Computed values

reaction Sc(Me-amd)3* → Sc(Me-amd)2* + Me-amd* on Al/Sc-terminated Al3Sc(111) precovered with 2.5 CH3CH(CH2)CH3 per nm², 2.03 nm² cell, Me-amd: N,N'-dimethylacetamidinate
functional: rev-vdW-DF2
Sc-N distance in the transition state (breaking bond): 4.00 Å
magnitude of the transition state's imaginary frequency (rigid slab): 43 cm-1
net Bader charge on the adsorbate in the transition state: -0.66 e
zero-point correction to the forward barrier: -0.03 eV